Simulation summary

Crystal	Space group	System	Method	Remark	Surface energy per unit area [J/m²]
ScTe(110)	P4/nmm, No. 129	8.4 Å film	hybrid DFT (HSE06)	doubtful: it includes the strain energy of another functional's geometry	0.41